Calculated properties

Hf2TiO5 [P-1]
functional: r²SCAN+U
energy of formation: -3.47 eV/atom

spinel Cu2GeO4 [I41/amd]
functional: r2SCAN
energy of formation: -1.18 eV/atom

orthorhombic O₆Ru₂Zr [No. 31]
functional: r2SCAN
energy of formation: -2.00 eV/atom

orthorhombic Mn₅NbRu₄ [No. 65]
functional: r2SCAN
energy of formation: -0.09 eV/atom